{"formula": "intermetallic V4CrMn3", "sg": "P4/mmm, #123", "xc": "DFT (r2SCAN)", "net moment [μB per atom]": 0.1}
{"formula": "intermetallic CaLa3Mg", "sg": "C2/m, #12", "xc": "DFT (r2SCAN)", "net moment [μB per atom]": 0.0}
{"formula": "Zr2Si", "sg": "Pnma", "xc": "DFT (r2SCAN)", "net moment [μB per atom]": 0.0}
{"formula": "NiMn2Se3 (nickel manganese selenide)", "sg": "P2_1/m, #11", "xc": "r²SCAN+rVV10", "net moment [μB per atom]": 0.0}
{"formula": "intermetallic Ti6NiCu", "sg": "I4/mmm, #139", "xc": "DFT (r2SCAN)", "net moment [μB per atom]": 0.0}
{"formula": "RbVBP2O8(OH)", "sg": "P2_1/c, #14", "xc": "r²SCAN+U", "net moment [μB per atom]": 0.1}
{"formula": "intermetallic ScMg5Pd4", "sg": "P4/mmm, #123", "xc": "DFT (r2SCAN)", "net moment [μB per atom]": 0.0}
{"formula": "intermetallic CePt3Be2", "sg": "P6/mmm, #191", "xc": "DFT (r2SCAN)", "net moment [μB per atom]": 0.0}